DFT results

Task: estimate the rev-vdW-DF2 result for Ru(Me-amd)2(CO)2 adsorbed on Al-terminated RuAl(100) precovered with 14.9 Al per nm² (1.61 nm² cell, Me-amd: N,N'-dimethylacetamidinate) (remark: the surface itself rearranges; the layer is metastable).
Answer: nearest surface Al distance from adsorbate Ru 2.86 angstrom, nearest surface Al distance from adsorbate N 1.99 angstrom, nearest surface Al distance from adsorbate C 2.00 angstrom, nearest surface Al distance from adsorbate O 1.83 angstrom, maximum Ru–N bond distance in the adsorbate 2.21 angstrom and maximum C–N bond distance in the adsorbate 1.47 angstrom